First-principles data

HSE06-D3(BJ)//r2SCAN+rVV10 gives the reaction CH3* + H* → CH4(g) (recombinative desorption) at the two atoms of one dimer (Si-CH3 and Si-H) on 3C-SiC(001) (2×1), H-covered apart from the site (A = 1.52 nm² per surface cell) (remark: not checked against measurements; other bonds change too) a ΔE_rxn (separated products) of 2.96 eV, a reaction energy, final state = products on the surface before desorption of 2.73 eV and an E_des (product) of 0.23 eV.
rev-vdW-DF2 gives the surface reaction Mo(PF3)6(ads) → Mo(PF3)5(ads) + PF3(ads) on Mo/N-terminated β-Mo2N(001) (remark: this method puts whole depositions too far uphill) an energy of reaction with all species adsorbed separately of -2.42 eV.
rev-vdW-DF2 gives the elementary step cyclo[CH(CH2CH3)CH2CH2CH2CH2]* → cyclo[C(CH2CH3)CH2CH2CH2CH2]* + H* on the Ir(100) surface (remark: not checked against measurements) an energy of reaction with all species adsorbed separately of -0.17 eV.
RPBE//rev-vdW-DF2 predicts that the reaction of adsorbed 1-dimethylamino-2-propoxide with CH3CH2OH* to form adsorbed 1-dimethylamino-2-propanol and CH3CH2O* on Ni(111) (Hdmap: 1-dimethylamino-2-propanol, dmap: 1-dimethylamino-2-propoxide) (remark: not checked against measurements) has an energy of reaction with all species adsorbed separately of 0.08 eV.
r2SCAN+rVV10//rev-vdW-DF2 gives the reaction tmeda* → CH3N(CH3)CH2CHN(CH3)CH3* + H* on Al-terminated NiAl(100) (tmeda: tetramethylethylenediamine) (remark: not checked against measurements) an energy of reaction with all species adsorbed separately of -0.77 eV.
r2SCAN+rVV10//rev-vdW-DF2 gives the surface reaction HCOOH* → HCO* + OH* on Mo(110) precovered with 2.3 (Cp)/nm² (in-plane cell area 1.75 nm²) (remark: not checked against measurements) an energy of reaction with all species adsorbed separately of -1.43 eV.
r2SCAN+rVV10 gives the etch step (*Ge)(*GeH)(*Si)SiH → the surface without it + SiH2(g) (SiH2 leaving, with its neighbour's H) on H-terminated Si0.5Ge0.5(100)-(2×1) with one H per dimer atom (at the Si that starts bonded to H at 1.49, Si at 2.36, Ge at 2.40 and Ge at 2.45 Å, whose 2.40 Å bond breaks, whose 2.36 Å bond breaks, whose 2.45 Å bond breaks, 1.22 nm² cell) (remark: not checked against measurements; one random arrangement of the alloy) a reaction energy (to the separated products, at the best site found) of 5.94 eV.
rev-vdW-DF2 predicts that the reaction of adsorbed MoI4 with adsorbed hydrogen to form adsorbed MoI3 and adsorbed HI on Mo/Si-terminated tetragonal MoSi2(110) (remark: this method puts whole depositions too far uphill) has an energy of reaction with all species adsorbed separately of 1.50 eV.
r2SCAN+rVV10 gives the ligand transfer O* + SOF2 → O-SOF* + F*, which hands F to a top In atom (originally bonded to 5 O) on bare bixbyite In2O3(111) (1.78 nm² cell) (remark: not checked against measurements; a halogen has also taken the site of a surface O) an energy change of reaction from isolated reactants to product, best site found of -2.35 eV.
optB88-vdW//rev-vdW-DF2 gives the decomposition of chemisorbed or physisorbed HfH(NH2)Cl2 to surface-bound HfH(NH2)Cl and Cl on Hf/N-terminated HfN(100) (remark: this method puts whole depositions too far uphill) an energy of reaction with all species adsorbed separately of 0.68 eV.
RPBE//r2SCAN+rVV10 predicts that the etch step (*F)2(*O)(*OH)2AlF → the surface without it + AlF3(g) (AlF3 leaving; once the site has reacted with 3 HF) on bare (1-102)-oriented α-Al2O3 surface (simulation cell of 1.22 nm²) (remark: not checked against measurements; it's only for a move to another site; other bonds change too) has an energy of reaction to the adsorbed products, before desorption of 0.20 eV.
RPBE//rev-vdW-DF2 predicts that the surface step Cu(CH3CH(CH2)CH3)_ads → Cu_ads + CH3CH(CH2)CH3_ads on Al/Cu-terminated θ-CuAl2(101) (remark: this method puts whole depositions too far uphill; a bond is so stretched that an adsorbate may be little more than its pieces) has an energy of reaction with all species adsorbed separately of -0.43 eV.
r2SCAN+rVV10 gives the reaction Ge-O + NH3 → Ge-NH2 + H-O of one molecule with one Ge-O bond in vitreous GeO2 (mean of representative bonds, n = 3) (remark: this method missed its lab check on reaction energies; a learned potential made the glass; at some sites the attacked bond doesn't fully break; at some sites it includes a lasting rearrangement of the glass) an E(product) − E(empty glass) − E(free molecule) of 0.02 eV.
optB88-vdW//rev-vdW-DF2 predicts that the reaction Al(CH3)2* + RuCl4* → Al(CH3)2Cl* + RuCl3* on Al/Ru-terminated RuAl(110) (remark: this method puts whole depositions too far uphill) has an energy of reaction with all species adsorbed separately of 0.40 eV.
rev-vdW-DF2 predicts that the elementary step Rh(acac)(CO)2* → Rh(acac)(CO)* + CO* on a Rh(100) slab (acac: acetylacetonate) (remark: this method puts whole depositions too far uphill) has an energy of reaction with all species adsorbed separately of -0.08 eV.
r2SCAN+rVV10//rev-vdW-DF2 predicts that the reaction Co(EtCp)2* + H* → Co(EtCp)* + EtCpH* on Co(0001) (EtCpH: 1-ethylcyclopentadiene) (remark: this method puts whole depositions too far uphill) has an energy of reaction with all species adsorbed separately of -0.83 eV.
rev-vdW-DF2 gives the surface reaction CH3CH2I* → CH3CHI* + H* over Ru(0001) in the presence of 2.5 adsorbed acac groups per nm² (1.59 nm² cell, acac: acetylacetonate) (remark: not checked against measurements) an energy of reaction with all species adsorbed separately of 0.96 eV.
rev-vdW-DF2 gives CH3CH(CH3)NC(CH2)NCH(CH3)CH3* → CH3CH(CH3)NC(CH2)NC(CH3)CH3* + H*, Al/Cu-terminated η2-CuAl(001), axes b < c < a (remark: not checked against measurements) an energy of reaction with all species adsorbed separately of 0.60 eV.
optB88-vdW//rev-vdW-DF2 predicts that the formation of 2 OH* from H2O* and O* on the Al-terminated (10-11) facet of Ni2Al3 (remark: not checked against measurements) has an energy of reaction with all species adsorbed separately of -0.79 eV.
RPBE//rev-vdW-DF2 gives scission of surface-bound CH3NH2 into surface-bound CH3 and NH2 on Pt(111) (remark: not checked against measurements) an energy of reaction with all species adsorbed separately of 0.55 eV.
HSE06-D3(BJ)//r2SCAN+rVV10 with a ωB97M-V cluster correction predicts that the etch step (*Ge)GeI3 → *GeI + GeI2(g) (GeI2 leaving; once the site has reacted with 2 HI) on Ge(111), with one H on each top Ge atom (1.25 nm² cell) (remark: not checked against measurements) has a ΔE_r for forming the adsorbed products, before they desorb of 0.14 eV.
HSE06-D3(BJ)//r2SCAN+rVV10 gives the etch step (*F)(*P)(*PF)2InF2 → the surface without it + InF3(g) (InF3 leaving; once the site has reacted with 3 F2) on clean InP(110) (surface area of 1.47 nm² per cell) (remark: not checked against measurements; other bonds change too) a reaction energy including product desorption of 2.60 eV and a reaction energy of the product desorption step of 2.13 eV.
rev-vdW-DF2 gives the reaction Zr(CH3O)(MeCp)(CH3)* → Zr(MeCp)(CH3)* + CH3O* on Si-terminated ZrSi2(021) (axes c < a < b) (remark: this method puts whole depositions too far uphill) an energy of reaction with all species adsorbed separately of -0.24 eV.
RPBE//rev-vdW-DF2 predicts that the dissociation of adsorbed SiBr(CH3)2 into adsorbed Si(CH3)2 and Br on W(110) (remark: not checked against measurements) has an energy of reaction with all species adsorbed separately of -3.06 eV.
r2SCAN+rVV10//rev-vdW-DF2 gives the reaction Ti(CH3)2Cp2* → Ti(CH3)2(Cp)* + (Cp)* on N/Ti-terminated TiN(100) (remark: this method puts whole depositions too far uphill) an energy of reaction with all species adsorbed separately of -1.35 eV.
rev-vdW-DF2 gives the surface reaction HCO(ads) → CH(ads) + O(ads) on Al/Co-terminated CoAl(110) initially covered with Al(CH3) at 3.3 per nm² (in-plane cell area 0.91 nm²) (remark: not checked against measurements; the program warned about an electronic state) an energy of reaction with all species adsorbed separately of -0.74 eV.
optB88-vdW//rev-vdW-DF2 gives the decomposition of chemisorbed or physisorbed CH3CH2C to surface-bound CH3CHC and H on Si/Ti-terminated Ti5Si3(0001) (remark: not checked against measurements; the program warned about an electronic state) an energy of reaction with all species adsorbed separately of -0.80 eV.
rev-vdW-DF2//r2SCAN+rVV10 gives the etch step (*As)2(*AsBr)InBr → the surface without it + InBr(g) (InBr leaving; once the site has reacted with 1 Br2) on bare InAs(110) (1.57 nm² cell) (remark: not checked against measurements) a reaction energy including product desorption of 1.80 eV.
r2SCAN+rVV10//rev-vdW-DF2 predicts that the cleavage of adsorbed SiH2I2 to adsorbed SiH2I plus adsorbed I on Ru/Si-terminated CsCl-type RuSi(110) precovered to 6.2 CO per nm² (in-plane cell area 0.97 nm²) (remark: not checked against measurements; it may split as it lands) has an energy of reaction with all species adsorbed separately of -1.16 eV.
RPBE//rev-vdW-DF2 gives dissociation of adsorbed Si3H8 into SiH3SiH2SiH2* and H* on Si-terminated CoSi2(111) bearing 3.6 CO per nm² (in-plane cell area 1.12 nm²) (remark: not checked against measurements) an energy of reaction with all species adsorbed separately of -0.25 eV.
HSE06-D3(BJ)//r2SCAN+rVV10 predicts that the ligand transfer F* + Hhfac → hfac* + HF, which hands hfac to a top Ga atom (originally bonded to 3 N and 3 F) on GaN(0001) with 3 F per 4 outermost Ga atoms (surface area of 1.40 nm² per cell) (remark: not checked against measurements; the polar slab has an unscreened field) has a ΔE_r between separated reactants and separated products, surface in its lowest-lying structure found of -1.31 eV.
rev-vdW-DF2 on r2SCAN+rVV10 geometries gives the reaction Si-C + H2S → Si-SH + H-C of one molecule with one Si-C bond in amorphous silicon oxycarbide with 9% C and no H (modelled as Si42C10O64) (at one 1.97 Å bond picked for a low product, with the attacked Si bonded to 3 O and 1 C, and the leaving C to 4 Si at angles of 100°, 110° and 111° to the bond) (remark: the same calculation in r2SCAN+rVV10 missed its lab check on reaction energies; the glass is a bond-switching model) an E(product) − E(empty glass) − E(free molecule) of -1.83 eV.